First-principles data

Q: What does ωB97X-D3(BJ) give for gaseous Si(OH)2(OMe)⁻ (singlet, anion of: dihydroxo(methoxo)silicon)?
A: The minimum center–ligand bond length r(Si–O) is 1.717 Å, the maximum Si–O distance (central atom to ligand) is 1.749 Å, the min ∠O-Si-O is 95 deg and the widest angle at silicon between two Si–O bonds is 102 deg.

Task: estimate the PBE0-D3(BJ) result for gaseous Si(OMe)3(OCH2CF3).
Answer: smallest Si-O interatomic distance, central atom to ligand 1.623 Å, d_max(Si-O), center to ligand 1.637 Å, IAO partial charge of the central Si atom 1.83 e and net Bader charge on the Si center 3.27 e

Q: What does PBE0-D3(BJ) give for gaseous Si(OMe)3(acac) (acac: acetylacetonato)?
A: The smallest Si-O interatomic distance, central atom to ligand is 1.640 Å, the d_max(Si-O), center to ligand is 1.936 Å, the IAO partial charge of the central Si atom is 1.77 e and the net Bader charge on the Si center is 3.28 e.